DFT results

Ru3Ni in Pmm2 / PBEsol / electrical resistivity at 300 K 14.2 uOhm cm